Simulation summary

With r2SCAN, we obtain for Au substituting for Pt in HfPtNi4 (F-43m) (1 in 4) a unit-cell edge length a of 6.712 Å, an average of the 16 shortest interatomic distances from the doping site of 2.825 Å and a relative change in volume per atom of 0.616 %.

With MS-B86bl, we obtain for the ZrRuAl(10$\bar{1}$0) surface (P$\bar{6}$2m, no. 189) (slab thickness = 14.7 Å) a calculated E$_{g}$ of 0.00 eV.